DFT results

C in place of O near the interface of amorphous SiO<sub>2</sub> atop amorphous InGaZnO<sub>4</sub> in model 2 (at a depth of 1.7 Å in amorphous SiO<sub>2</sub> from interface 1) was studied in TASK (remark: one site in one model; shallow levels aren't counted), where its stable charge state at the VBM of amorphous InGaZnO<sub>4</sub> equals 2 e and its equilibrium defect charge in the n-type limit, E<sub>F</sub> = E<sub>C</sub> of amorphous InGaZnO<sub>4</sub> equals 0.00 e.